r2SCAN+rVV10 predicts that RbMgMnTe3 (space group P21/m) has an electron DOS mass m$_{de}$ of 2.9 m_0, an effective density of states in the conduction band at 300 K of 1.3e+20 cm^-3, an energy distance to the next-lowest conduction band with the same spin orientation of 0.02 eV, a hole mass of 0.86 m_0, a density of states effective mass of holes of 1.2 m_0 and an effective density of states for holes at T = 300 K of 3.2e+19 cm^-3.
r2SCAN+rVV10 predicts that SiCH2Cl3 (space group P2_1/c) has an electron DOS mass m$_{de}$ of 0.61 m_0, an effective density of states in the conduction band at 300 K of 1.2e+19 cm^-3, an energy offset of the second conduction band from the first of 0.28 eV, a hole mass of 4.1 m_0, a density of states effective mass of holes of 4.4 m_0 and an effective density of states for holes at T = 300 K of 2.3e+20 cm^-3.
r2SCAN+rVV10 gives orthorhombic Cs$_{2}$Mg$_{3}$GeAs$_{4}$ (space group #21) an electron DOS mass m$_{de}$ of 1.2 m_0, an effective density of states in the conduction band at 300 K of 3.3e+19 cm^-3, an energy offset of the second conduction band from the first of 0.99 eV, a hole mass of 1.1 m_0, a density of states effective mass of holes of 2.0 m_0 and an effective density of states for holes at T = 300 K of 7e+19 cm^-3.
r2SCAN+rVV10 predicts that monoclinic C$_{12}$H$_{16}$INO$_{2}$S (space group #4) has an electron DOS mass m$_{de}$ of 3.8 m_0, an effective density of states in the conduction band at 300 K of 1.9e+20 cm^-3, an energy offset of the second conduction band from the first of 0.15 eV, a hole mass of 17 m_0, a density of states effective mass of holes of 12 m_0 and an effective density of states for holes at T = 300 K of 1e+21 cm^-3.
r²SCAN predicts that Mn2Fe(CN)6 (space group P-31m) has an electron DOS mass m$_{de}$ of 7.2 m_0, an effective density of states in the conduction band at 300 K of 4.8e+20 cm^-3, an energy distance to the next-lowest conduction band with the same spin orientation of 0.00 eV, a hole mass of 3.1 m_0, a density of states effective mass of holes of 8.1 m_0 and an effective density of states for holes at T = 300 K of 5.8e+20 cm^-3.
r²SCAN gives monoclinic YAgMo$_{2}$O$_{8}$ (space group #12) an electron DOS mass m$_{de}$ of 2.8 m_0, an effective density of states in the conduction band at 300 K of 1.1e+20 cm^-3, an energy offset of the second conduction band from the first of 0.12 eV, a hole mass of 2.6 m_0, a density of states effective mass of holes of 5.8 m_0 and an effective density of states for holes at T = 300 K of 3.5e+20 cm^-3.
r²SCAN predicts that monoclinic NaAgAs$_{2}$O$_{6}$ (space group #15) has an electron DOS mass m$_{de}$ of 0.45 m_0, an effective density of states in the conduction band at 300 K of 7.6e+18 cm^-3, an energy offset of the second conduction band from the first of 1.59 eV, a hole mass of 8.8 m_0, a density of states effective mass of holes of 8.9 m_0 and an effective density of states for holes at T = 300 K of 6.7e+20 cm^-3.
r²SCAN gives orthorhombic RbUTaO$_{6}$ (space group #74) an electron DOS mass m$_{de}$ of 22 m_0, an effective density of states in the conduction band at 300 K of 2.7e+21 cm^-3, an energy offset of the second conduction band from the first of 0.00 eV, a hole mass of 2.6 m_0, a density of states effective mass of holes of 5.6 m_0 and an effective density of states for holes at T = 300 K of 3.3e+20 cm^-3.
r2SCAN+U predicts that rhombohedral Zn$_{2}$Fe$_{3}$CrO$_{8}$ (space group #166) has an electron DOS mass m$_{de}$ of 4.3 m_0, an effective density of states in the conduction band at 300 K of 2.3e+20 cm^-3, an energy distance to the next-lowest conduction band with the same spin orientation of 0.00 eV, an energy offset to the CBM of the other spin channel of 1.61 eV, a hole mass of 3.0 m_0 and a density of states effective mass of holes of 4.2 m_0.
r²SCAN predicts that cubic Sr$_{2}$AlOsO$_{6}$ (space group #225) has an electron DOS mass m$_{de}$ of 2.1 m_0, an effective density of states in the conduction band at 300 K of 7.5e+19 cm^-3, an energy distance to the next-lowest conduction band with the same spin orientation of 0.58 eV, a hole mass of 1.6 m_0, a density of states effective mass of holes of 2.9 m_0 and an effective density of states for holes at T = 300 K of 1.2e+20 cm^-3.
r2SCAN+rVV10 predicts that triclinic C$_{14}$H$_{15}$N$_{3}$O$_{3}$ (space group #2) has an electron DOS mass m$_{de}$ of 3.3 m_0, an effective density of states in the conduction band at 300 K of 1.5e+20 cm^-3, an energy offset of the second conduction band from the first of 0.06 eV, a hole mass of 3.3 m_0, a density of states effective mass of holes of 5.7 m_0 and an effective density of states for holes at T = 300 K of 3.4e+20 cm^-3.
r2SCAN+U gives tetragonal K$_{2}$Na$_{4}$Co$_{2}$O$_{5}$ (space group #136) an electron DOS mass m$_{de}$ of 0.67 m_0, an effective density of states in the conduction band at 300 K of 1.4e+19 cm^-3, an energy distance to the next-lowest conduction band with the same spin orientation of 0.49 eV, a density of states effective mass of holes of 28 m_0, an effective density of states for holes at T = 300 K of 3.6e+21 cm^-3 and a VB1–VB2 splitting in the spin channel of the VBM of 0.00 eV.